Simulation summary

NiTa2F12 [P-1, no. 2] by r²SCAN+U+rVV10 → elastic constant (C45) 0.0 GPa, elastic constant (C46) -1.7 GPa, elastic constant (C56) -5.4 GPa
CsClF4 [I4/mcm, no. 140] by DFT-r2SCAN → nearest neighbours (Cl–F) 1.82 Å, nearest neighbours (Cs–F) 3.06 Å
TlTaOBr4 [C2, no. 5] by r²SCAN+rVV10 shifted to the HSE06 gap → refractive index at 589 nm (along b) 2.36, refractive index at 589 nm (perpendicular to the bc plane) 2.44, refractive index at 589 nm (along c) 2.69
Zn7Al3 [C2/m] by DFT-r2SCAN → states at the Fermi level 0.28 per eV per atom
TlMgAuSe2 [P2/c] by r²SCAN+rVV10 shifted to the HSE06 gap → theoretical onset above band gap 0.43 eV, onset of direct absorption at 10 per μm 2.99 eV, direct absorption at 589 nm 0.00 per μm, efficiency of an ideal solar cell 0.5 μm thick by direct absorption 12.1 %
N2SeS2O2 [C2/c, no. 15] by r²SCAN+rVV10 → electron density of states mass 8.5 m_e, effective density of conduction states at 300 K 6.2e+20 per cm³, distance to the next conduction band 0.00 eV, hole mass 1.4 m_e, hole density of states mass 1.6 m_e, effective density of valence states at 300 K 4.9e+19 per cm³
Nb2Ru3Si2 [R3m, no. 160] by GW (G₀W₀@HSE06) → theoretical band gap 0.4 eV
BaNiN [P4/mmm, no. 123] by DFT-r2SCAN → interband ε2 (0.5 eV) 4.4, interband ε2 (0.75 eV) 3.8, interband ε2 (1 eV) 5.2, interband ε2 (1.25 eV) 7.1, interband ε2 (1.5 eV) 7.2, interband ε2 (2 eV) 4.0
Hf4PdGa [I422, no. 97] by DFT-r2SCAN → interband ε2 (3 eV) 14, interband ε2 (5 eV) 6.9
CoRh2Zn [Fm-3m, no. 225] by DFT-r2SCAN → plasma frequency 5.10 eV, rms Fermi velocity 3.98 ×10⁵ m/s, resistivity times mean free path 10.6 ×10⁻¹⁶ Ω m², spin polarisation of current 50 %
RaEuAgS3 [C2/m, no. 12] by r²SCAN+rVV10 → magnetisation 0.45 T, spin polarisation at Fermi level 90 %
MgHgTe2 [R3m, no. 160] by GW (G₀W₀@r²SCAN) → theoretical band gap 1.2 eV
HfCrCo [Imma, no. 74] by DFT-r2SCAN → nearest neighbours (Cr–Cr) 2.37 Å, nearest neighbours (Cr–Co) 2.50 Å, nearest neighbours (Hf–Co) 2.83 Å
NbPtAl [P63/mmc] by DFT-r2SCAN → field gradient Vzz (Nb) -9.07 ×10²¹ V/m², field gradient's asymmetry (Nb) 0.00, quadrupole coupling size (Nb) 70.2 MHz, highest NQR line (Nb) 11.7 MHz, field gradient Vzz (Al) 1.94 ×10²¹ V/m², field gradient's asymmetry (Al) 0.00
BiPtSe [P213, no. 198] by DFT-r2SCAN → interband ε2 (0.5 eV) 70, interband ε2 (0.75 eV) 35, interband ε2 (1 eV) 16, interband ε2 (1.25 eV) 17, interband ε2 (1.5 eV) 20, interband ε2 (2 eV) 19
Co5Si [C2/m, no. 12] by DFT-r2SCAN → resistivity times mean free path along worst axis 13.5 ×10⁻¹⁶ Ω m², spin polarisation of current 63 %
CrMnNiGa [F-43m, no. 216] by DFT-r2SCAN → electrons per atom (filled shells, Ga 4s) 1.3, band centre from the Fermi level (filled shells, Ga 4s) -7.63 eV, electrons per atom (filled shells, Ga 4p) 2.8, band centre from the Fermi level (filled shells, Ga 4p) -3.84 eV
barium ditelluride (BaTe2) [Pnma, no. 62] by r²SCAN+rVV10 → field gradient Vzz (Ba) -2.33 ×10²¹ V/m², field gradient's asymmetry (Ba) 0.28, quadrupole coupling size (Ba) 13.3 MHz, highest NQR line (Ba) 6.72 MHz
Y2ZrTe4 [C2/m, no. 12] by r²SCAN+rVV10 → absorption of a small sphere in water (400 to 700 nm) 11 μm²/μm³, absorption of a small sphere in water (700 to 1350 nm) 6.7 μm²/μm³
Y2WO3(SeO3)3 [P-1, no. 2] by DFT-r2SCAN → electron density of states mass 8.8 m_e, effective density of conduction states at 300 K 6.6e+20 per cm³, distance to the next conduction band 0.03 eV, hole mass 5.7 m_e, hole density of states mass 5.8 m_e, effective density of valence states at 300 K 3.5e+20 per cm³
Na3Mn2PuSe6 [C2/m] by DFT-r2SCAN → magnetisation 0.54 T, spin polarisation at Fermi level 100 %
Sc4C2SbTe [P-6m2, no. 187] by DFT-r2SCAN → electrons per atom (filled shells, Sc 3d) 1.8, electrons per atom (filled shells, C 2p) 3.5, band centre from the Fermi level (filled shells, C 2p) -2.22 eV, electrons per atom (filled shells, Sb 5s) 1.7, band centre from the Fermi level (filled shells, Sb 5s) -9.61 eV, electrons per atom (filled shells, Sb 5p) 3.7
Ag3In2Sn [Cmcm, no. 63] by DFT-r2SCAN → field gradient Vzz (In) -10.3 ×10²¹ V/m², field gradient's asymmetry (In) 0.47, quadrupole coupling size (In) 192 MHz, highest NQR line (In) 31.4 MHz, field gradient Vzz (Sn) -10.1 ×10²¹ V/m², field gradient's asymmetry (Sn) 0.68
Pd5P [C2/m, no. 12] by DFT-r2SCAN → permittivity at 633 nm (ε1) -7.0, permittivity at 633 nm (ε2) 17